Calculated properties

crystal	system	theory	remark	result
H_i in a melt-quenched a-InGaZnO4 model, dT/dt = -270 K/ps during the quench	mean over O sites bonded to 1 In + 3 Zn	r2SCAN meta-GGA	a learned potential made the glass; not checked against measurements	energy relative to the average O site (charge +1) -0.11 eV
hydrogen interstitial (H_i) in amorphous Ga-Zn oxide with Ga:Zn = 1:1	mean over O sites bonded to 3 Ga + 1 Zn	r2SCAN meta-GGA	a learned potential made the glass; not checked against measurements	energy relative to the average O site (charge +1) 0.26 eV
an O vacancy in amorphous In-Ga-Zn oxide (In:Ga:Zn = 1:2:1)	mean over O sites bonded to 1 Ga + 3 Zn	r2SCAN meta-GGA	a learned potential made the glass; not checked against measurements	energy relative to the average O site (charge +2) 0.19 eV
V_O defect in amorphous In-Zn oxide, In/Zn = 5/1	mean over O sites bonded to 2 In + 2 Zn	r2SCAN meta-GGA	a learned potential made the glass; not checked against measurements	energy relative to the average O site (charge +2) 0.11 eV